Si(001)-(2×1):Cl surface, band of the Ge-Si stretch of Si bonded to three Cl and Ge (mixed with the skeletal bend at Si bonded to three Cl and Ge; symmetric Si-Cl stretch of Cl bonded to Si; one mode per cell) at the reacting site after the step SiCl2(g) + Cl* → SiCl3* (at a surface Ge atom next to Ge), 2.4 nm² per periodic cell by rev-vdW-DF2 (remark: the product may have lower forms) => harmonic wavenumber 311 cm-1
α-cristobalite SiO2(101) with 4.9 single silanols per nm², loss peak (mostly the O-H stretch of OH bonded to Hf and Si) in the infrared difference spectrum (after less before, reacting groups only, field normal to the surface, 20 cm-1 line width) of the step Hf-O-H* + SiCl4 → Hf-O-SiCl3* + HCl (earlier: HfCl4 binds at O-H and loses Cl as HCl, then H2O replaces the grafted group's Cl with OH, releasing HCl (three times)), 1.6 nm² cell by r2SCAN+rVV10 (remark: such values missed their lab check in r2SCAN+rVV10; the product may have lower forms) => harmonic wavenumber 3689 cm-1
pristine (0001) face of beta-Si$_{3}$N$_{4}$, band of the twist of CH2 bonded to C and N (mixed with the wag of CH2 bonded to C and N; the higher in wavenumber of 2 such; 3 modes per cell) at the reacting site after the step Hf(NEtMe)4 → Hf(NEtMe)3* + NEtMe*, 1.5 nm² per periodic cell by r2SCAN+rVV10 (remark: such values missed their lab check in r2SCAN+rVV10; the product may have lower forms) => harmonic wavenumber (intensity-weighted mean) 1336 cm-1, harmonic wavenumber with D in place of H 1065 cm-1
baddeleyite-type hafnium dioxide, C$_{O}$-Zr$_{Hf}$ complex, charge +4, at a 3-fold site of O, C1 symmetry, local vibrational mode: the highest of 3, mainly a stretch of O-C by PBEsol at r2SCAN's lattice (remark: its lab check passed, but had no case like this) => harmonic wavenumber 1280 cm-1
bare α-Al2O3(0001), band of the antisymmetric N-C stretch of CH3 bonded to N (mixed with the skeletal bend at Al bonded to N and three O; one mode per cell) at the reacting site after the step SiMe3(NMe2) → SiMe3* + NMe2*, 1.4 nm² cell by rev-vdW-DF2 (remark: such values missed their lab check in r2SCAN+rVV10; the product may have lower forms) => harmonic wavenumber 1154 cm-1